Simulation summary

methylated a-SiO₂ slab modeling SiOCH, bearing 2.8 Si-CH₃ groups and 1.4 OH groups per nm², reaction O-H* + Ru(EtCp)2 → O-Ru(EtCp)* + EtCpH (Ru(EtCp)2 = bis(ethylcyclopentadienyl)ruthenium) at a full inhibitor layer of (diethylamino)trimethylsilane (bound by SiMe3(NEt2) + H* → SiC3H9* + C4H11N; 0.7 per nm²), 1.45 nm² periodic slab model
functional: r²SCAN+rVV10
remark: one patch of a glass that a learned potential made; the slab may have a lower form
Bader partial charge on the reacting O atom in the transition-state structure: -1.44 e
Bader partial charge on the reacting H atom in the transition-state structure: 0.42 e
Bader partial charge on the reacting Ru atom in the transition-state structure: 0.81 e
Bader partial charge on the reacting C atom in the transition-state structure: -0.18 e